Calculated properties

Crystal & Case & Theory & Remark & Result \\
\hline
polar orthorhombic (Pca21) HfO2 with Gd on 6.25% of the cation sites and compensating vacancies on 1.56% of the O sites & (111) film at +1% biaxial strain, one quasi-random Hf30Gd2O63 cell & r2SCAN+rVV10 & - & volume per cation site 33.95 Å^3; mean polar off-site displacement of the anion sublattice from fluorite 0.265 angstrom; average in-plane stress (positive = tensile, negative = compressive) 3.7 GPa \\
aqueous B–N hydrolysis (cluster: B(OH)$_{2}$-NHSiH$_{3}$, model for: SiBN, reagent: H2O, assisting species: H$_{3}$PO$_{4}$) & 3 extra explicit H2O, [etchant] = 1 M, associative pathway & ωB97M-V/C-PCM//B3LYP-D4 & this method missed its lab check & Gibbs free energy barrier at 25 °C (largest rise from the reactants or any preceding minimum) 72.3 kJ/mol; per-bond log10 TST rate (rate in s⁻¹) for 1 M etchant at T = 25 °C 0.1 \\